Simulation summary

| Formula | Symmetry | Case | Theory | Remark | Result |
|---|---|---|---|---|---|
| dissociation of adsorbed IrI into Ir and I adatoms on Si-terminated IrSi(011) (lattice constants b < a < c) | - | - | RPBE//rev-vdW-DF2 | - | ETS − EIS, with the adsorbed reactant as initial state 0.42 eV |
| wurtzite-type ZnO containing Si at 4.17% of cation sites and charge-balancing cation vacancies at 4.17% of cation sites | - | stress-free, one quasi-random Zn44Si2O48 cell | DFT (LDA) | not checked against measurements | a-axis length 3.178 Å; unit-cell parameter c 5.135 Å |
| substitutional Rh on the Al site at the Σ3 (111)[1-10] symmetric tilt grain boundary of CsCl-type RhAl | - | one antisite atom per 0.61 nm² | RPBE | not checked against measurements | minimum segregation energy over all sites, relative to a substitutional site in bulk RhAl (negative if bound) -0.41 eV |
| a-Ga2O3 | - | Ga atom (bonded to 4 O at 1.80 to 1.89 Å) (the lower in coupling of 2 such), defect-free, quenched sample 3 | r²SCAN with semicore states | such values missed their lab check; a learned potential made the glass | ⁷¹Ga QCC (C_Q) -20.6 MHz |
| HNMe2 adsorbed on chlorinated monoclinic HfO2(-111), with 2.3 terminal Cl and 6.9 bridging Cl per nm² | - | coverage 0.76 per nm², intact | rev-vdW-DF2//r²SCAN+rVV10 | not checked against measurements | adsorption energy E_ads (negative = exothermic) -0.50 eV |
| an isolated pair of neutral Be and N atoms | - | lowest electronic state found, classical scattering by the repulsive part of the potential, N striking Be at rest, by laboratory energy | scalar-relativistic r²SCAN | not checked against measurements | nuclear stopping cross-section εn at an incident energy of 255 eV 120 eV Å²; nuclear stopping cross-section εn at an incident energy of 766 eV 152 eV Å²; nuclear stopping cross-section εn at an incident energy of 2554 eV 176 eV Å²; nuclear stopping cross-section εn at an incident energy of 7663 eV 157 eV Å² |
| scission of the Si–Si bond in the Si native oxide model cluster SiH(OSiH3)(SiH3)-SiH3 by aqueous OH⁻ | - | 3 further explicit waters, etchant at 1 mol/L, associative path | ωB97M-V/SMD//B3LYP-D4 | this method missed its lab check; the change with temperature is unreliable; rough, as its top isn't a saddle | Gibbs free energy barrier at 80 °C (largest rise from the reactants or any preceding minimum) 44.0 kJ mol⁻¹; common logarithm of the transition-state theory (TST) rate per bond per second in 1 molar etchant at 80 °C 6.4 |
| bare ruthenium(0001) | - | reaction HfCpCl3 → C5H4Cl3Hf* + H* (by C-H scission; HfCpCl3 = trichloro(cyclopentadienyl)hafnium) at a full inhibitor layer of bis(dimethylamino)dimethylsilane (bound by SiMe2(NMe2)2 → SiC6H17N2* + ½ H2; 1.9 per nm²), 1.57 nm² cell | r²SCAN+rVV10 | the inhibitors move aside, over an unknown barrier | QTAIM charge of the reacting Ru atom at the transition state 0.07 e; QTAIM charge of the reacting C atom at the transition state -0.30 e; QTAIM charge of the reacting H atom at the transition state -0.03 e |
| the reaction Sc(Me-amd)* + H* → Sc* + HMe-amd* on Al/Sc-terminated Al3Sc(111) | - | HMe-amd: N,N'-dimethylacetamidine, Me-amd: N,N'-dimethylacetamidinate | harmonic transition-state theory on RPBE//rev-vdW-DF2 | the saddle is only one stage's, and another may be higher; the barrier may be too low, as DFT didn't follow the whole path; DFT didn't follow the whole path | log10 k_fwd (s⁻¹ per site, unit coverages) at 200 °C -16.7; log10 k_fwd (s⁻¹ per site, unit coverages) at 300 °C -11.8; log10 k_fwd (s⁻¹ per site, unit coverages) at 400 °C -8.4; log10 of the reverse rate coefficient in s⁻¹ per surface site at 300 °C, for unit coverages of the reacting species 10.3 |
| otherwise adsorbate-free Ge(001)-(2×1) | - | reaction BH2* → BH* + H* (decomposition of an adsorbed fragment; the group's H moves to a surface Ge atom that is three or more bonds from its site, and its B atom bonds to a surface Ge atom that is two bonds from its site) at the two atoms of one dimer (Ge-BH2 and Ge-H), 2.56 nm² cell | HSE06-D3(BJ)//r²SCAN+rVV10 | not checked against measurements; the surface rearranged as it relaxed | reaction energy to the product, at the best site found 0.15 eV |
| step acac + O → CH3C(O)CHC(CH2)O + OH with all species adsorbed on molybdenum (111) | - | acac: acetylacetonate | optB88-vdW//rev-vdW-DF2 | not checked against measurements | reaction energy with each species adsorbed separately 0.22 eV |
| amorphous indium gallium oxide with an atomic In:Ga ratio of 1:5 | - | Ga atom (bonded to 5 O at 1.91 to 2.03 Å), defect-free, quenched sample 1 | r²SCAN with semicore states | such values missed their lab check; a learned potential made the glass | ⁷¹Ga QCC (C_Q) 10.9 MHz |
| wurtzite AlN with B on 16.7% of the cation sites and Gd on 16.7% of the cation sites | - | stress-free, one quasi-random Al32B8Gd8N48 cell | DFT-PBEsol | the same calculation in r2SCAN+rVV10 missed its lab check | thickness coupling coefficient kt² 8.8 % |
| face-centered cubic Ir | - | substitutional silicon dopant | DFT (r2SCAN) | the same calculation in PBEsol missed its lab check | V_rel -1.8 Å³; slope of the defect formation energy versus biaxial strain in the (111) plane (tensile positive) 61 meV/%; strain derivative of the defect formation energy under uniaxial tension along [100] 18 meV/% |
| bare copper(111) | - | tricarbonyl(2,3-dimethylbutadiene)ruthenium adsorbed on a full inhibitor layer of acetic acid (bound by AcOH → C2H3O2* + ½ H2; 6.7 per nm²), 1.48 nm² cell | optB88-vdW//r²SCAN+rVV10 | not checked against measurements | molecular adsorption energy (negative if bound) -0.56 eV |
| zinc-blende GaSb | F-43m, No. 216 | boron-on-antimony substitution, charge -2, no free-carrier scattering, 1e20 defects/cm³, 300 K, relaxation-time approximation | HSE06 (partly with r²SCAN force constants) + T-matrix and Boltzmann transport | the same calculation in r2SCAN missed its lab check on dopants that give free carriers; the defect's scattering is probably a little low | phonon frequency at 50% thermal conductivity accumulation 1.1 THz; phonon MFP Λ at κ_cum/κL = 50% 620 nm |
| CoSi2 | Fm-3m | randomly placed C atoms on Si sites, 5.8 per 100 lattice sites, or 9% of the Si sites | DFT-PBEsol | many defects may have changed form on relaxing; not fully relaxed | rms displacement u_rms of atoms from their lattice sites 0.31 Å; largest principal strain against the perfect crystal at equal volume (in any cell, uncertain by up to 2 points) 1.7 % |
| gas-phase dissociation GaMe(NH2)2⁻ → Ga(NH2)2⁻ + CH3 | - | - | ωB97M-V//ωB97X-D3(BJ) | not checked against measurements; the ion is at best metastable | dissociation energy at 0 K 1.52 eV |
| a CuInP2S6-type monolayer of CuInP2S6 in its polar form | - | the polar form is taken with its dipole pointing up, in an applied vertical field D/ε0, positive upward, atoms held fixed, steps are vacuum above minus below, without the applied field's own drop | r²SCAN+rVV10 | not checked against measurements | electrostatic potential step Δφ at -2 V/nm -532.8 mV; electrostatic potential step Δφ at -1 V/nm -24.0 mV; electrostatic potential step Δφ at -0.4 V/nm 281.2 mV; electrostatic potential step Δφ at 0 V/nm 484.8 mV; electrostatic potential step Δφ at 0.4 V/nm 688.1 mV; electrostatic potential step Δφ at 1 V/nm 993.2 mV |
| monoclinic (P21/c) Hf0.5Zr0.5O2 with Ti on 12.5% of the cation sites | - | clamped to the polar phase's (111) plane at 0% biaxial strain, in its own lowest orientation, one quasi-random Hf14Zr14Ti4O64 cell | DFT (LDA) | not checked against measurements | calculated energy gap (counting any defect levels) 3.2 eV |
| hydroxyl-terminated α-Al2O3(0001), 15.3 bridging OH per nm² | - | reaction O-H* + SiMe2(NMe2)2 → O-SiMe2(NMe2)* + HNMe2 (first ligand exchange), 1.37 nm² cell | HSE06-D3(BJ)//r²SCAN+rVV10 | r2SCAN+rVV10 missed its lab check on barriers | surface reaction barrier from the adsorbed reactant, E_act 1.99 eV; TS energy vs. separated reactants 1.08 eV; energy barrier of the reverse surface reaction, from adsorbed products 2.64 eV; overall energy barrier including desorption (largest rise from any state to a later one) 1.99 eV |
| Mo atom inserted into amorphous Ru50Zr50 | - | relaxed from the largest voids, mean over sites | DFT (r2SCAN) | not checked against measurements; a learned potential made the glass | solution energy with respect to elemental bulk Mo 1.05 eV |
| gas-phase reaction MoCl5 + SiH4 → MoHCl4 + SiH3Cl | - | - | r²SCAN-D4//PBE0-D3(BJ) | not checked against measurements | molar enthalpy of reaction, Δ_rH_m, at 298 K -10.3 kJ mol⁻¹ |
| an adlayer of atomic P on Pt(111) | - | 1.29 nm² cell | RPBE//rev-vdW-DF2 | - | ΔEf per adsorbate at 0.8 nm^-2 vs. PH3(g) and H2(g), mean -1.87 eV; ΔEf per adsorbate at 2.3 nm^-2 vs. PH3(g) and H2(g), mean -1.75 eV; ΔEf per adsorbate at 4.7 nm^-2 vs. PH3(g) and H2(g), mean -1.61 eV; ΔEf per adsorbate at 5.4 nm^-2 vs. PH3(g) and H2(g), mean -1.50 eV; ΔEf per adsorbate at 6.2 nm^-2 vs. PH3(g) and H2(g), mean -1.36 eV; ΔEf per adsorbate at 7.0 nm^-2 vs. PH3(g) and H2(g), mean -1.23 eV |